DFT results

the reaction Mo((CH3)3CN)2(N(CH3)2)2* → Mo((CH3)3CN)(N(CH3)2)2* + (CH3)3CN* on Mo(111) by rev-vdW-DF2 (remark: this method puts whole depositions too far uphill) → surface reaction energy ΔE, each adsorbate in its own cell -1.70 eV
reaction Ti(CH3CH(CH3)O)3(NH)* → Ti(CH3CH(CH3)O)3* + NH* on N/Ti-terminated TiN(100) by r2SCAN+rVV10//rev-vdW-DF2 (remark: this method puts whole depositions too far uphill) → surface reaction energy ΔE, each adsorbate in its own cell 2.10 eV
Ti(C2H5)F3* + H* → TiF3* + C2H6* on Al-terminated Al3Ti(110) by RPBE//rev-vdW-DF2 (remark: this method puts whole depositions too far uphill) → surface reaction energy ΔE, each adsorbate in its own cell -0.43 eV
the reaction Al(CH3CH(CH2)CH3)3F* → Al(CH3CH(CH2)CH3)2F* + CH3CH(CH2)CH3* on Al/Ir-terminated IrAl(110) by RPBE//rev-vdW-DF2 (remark: this method puts whole depositions too far uphill; a bond is so stretched that an adsorbate may be little more than its pieces) → surface reaction energy ΔE, each adsorbate in its own cell -1.10 eV
step in which adsorbed RuF5 and adsorbed AlCl2 react to give adsorbed RuF4 and adsorbed AlCl2F on Al-terminated RuAl(100) by optB88-vdW//rev-vdW-DF2 (remark: this method puts whole depositions too far uphill) → surface reaction energy ΔE, each adsorbate in its own cell -2.68 eV
a-Ta2O5 with a surface OH coverage of 4.7 per nm², reaction Ru(tmm)(CO)3 → Ru(tmm)(CO)2* + CO (Ru(tmm)(CO)3 = tricarbonyl(trimethylenemethane)ruthenium) at a full inhibitor layer of acetic acid (bound by AcOH + OH* → C2H3O2* + H2O; 3.9 per nm²), less one molecule per cell,, in-plane cell area 1.27 nm² by r2SCAN+rVV10 (remark: not checked against measurements; one patch of a glass that a learned potential made; other bonds change too; the slab has a lower form) → reaction energy from the separated reactants to the adsorbed products 0.42 eV, reaction energy to the fully separated products, referenced to the separated reactants 0.57 eV
Si(100)-(2×1):H with one H on each dimer atom, etch step F2(g) → F (on a further Si and a further Si) + F (on its neighbour Si), with the surface's Si-Si parted (the first reaction of F2 near the Si-Si back bond of (*Ge)(*Si)(*SiH)SiH; Ge in place of one of the site's Si neighbours), 1.18 nm² slab cell by HSE06-D3(BJ)//r2SCAN+rVV10 (remark: not checked against measurements) → reaction energy ΔE_r from the isolated reactants to the product -5.35 eV
surface reaction BH3* + F* ⟶ BH2* + HF* on the Ir(111) slab by optB88-vdW//rev-vdW-DF2 (remark: not checked against measurements) → surface reaction energy ΔE, each adsorbate in its own cell 0.10 eV
Si0.5Ge0.5(100)-(2×1), with one H on each dimer atom, etch step (*Ge)SiH3 → *GeH + SiH2(g) (SiH2 leaving; once the site has reacted with 2 H2), at the Si that starts bonded to H at 1.48, H at 1.48, H at 1.49 and Ge at 2.39 Å, whose 1.48 Å bond breaks, whose 2.39 Å bond breaks, 1.22 nm² cell by RPBE//r2SCAN+rVV10 (remark: r2SCAN+rVV10 missed its lab check on desorption; may include the relief of strain in an etched pit; one random arrangement of the alloy) → reaction energy for infinitely separated products 2.22 eV
bare Pt(111) slab, reaction AcOH → OAc* + H* (by O-H scission; AcOH = acetic acid), in-plane cell area 1.07 nm² by optB88-vdW//r2SCAN+rVV10 (remark: not checked against measurements; its electronic state is in doubt) → reaction energy from the separated reactants to the adsorbed products -0.66 eV
surface reaction MoO2(NH2)(ads) → MoO2(ads) + NH2(ads) on Mo/N-terminated β-Mo2N(001) by RPBE//rev-vdW-DF2 (remark: this method puts whole depositions too far uphill) → surface reaction energy ΔE, each adsorbate in its own cell 0.05 eV
the reaction CH3* → CH2* + H* on Si-terminated NbSi2(10-12) by r2SCAN+rVV10//rev-vdW-DF2 (remark: not checked against measurements) → surface reaction energy ΔE, each adsorbate in its own cell 0.06 eV
reaction Ni(tmeda)Cl2* + H* → Ni(tmeda)Cl* + HCl* on Ni-terminated δ-Ni2Si(100) (axes b < a < c), tmeda: tetramethylethylenediamine by RPBE//rev-vdW-DF2 (remark: this method puts whole depositions too far uphill) → surface reaction energy ΔE, each adsorbate in its own cell 0.01 eV
methyl-terminated amorphous SiO2 with residual OH (2.8 Si-CH3 and 1.4 OH per nm²), a model of SiOCH, reaction O-H* + Si(nPr)(OMe)3 → O-Si(nPr)(OMe)2* + MeOH (Si(nPr)(OMe)3 = trimethoxy(propyl)silane), in-plane cell area 1.45 nm² by optB88-vdW//r2SCAN+rVV10 (remark: not checked against measurements; one patch of a glass that a learned potential made; the slab may have a lower form) → reaction energy from the separated reactants to the adsorbed products -1.28 eV, reaction energy to the fully separated products, referenced to the separated reactants -0.88 eV, ΔE_des (gaseous product) 0.40 eV
bare GaN(10-10), etch step (*Cl)2(*N)GaCl → the surface without it + GaCl3(g) (GaCl3 leaving; once the site has reacted with 3 Cl2), 0.99 nm² cell by RPBE//r2SCAN+rVV10 (remark: not checked against measurements; it's only for a move to another site) → reaction energy (to the adsorbed products, before desorption) -1.03 eV
amorphous Si3N4 with 4.3 NH2 and 4.3 NH per nm², reaction N-H* + Ru(tmm)(CO)3 → N-Ru(CO)3(tmm·H)* (Ru(tmm)(CO)3 = tricarbonyl(trimethylenemethane)ruthenium) at a full inhibitor layer of HCOOH (bound by HCOOH + NH2* → CHO2* + NH3; 4.3 per nm²), 1.16 nm² cell by r2SCAN+rVV10 (remark: not checked against measurements; its edge-sharing tetrahedra may be unusually reactive; one patch of a glass that a learned potential made; the slab has a lower form) → reaction energy from the separated reactants to the adsorbed products -0.12 eV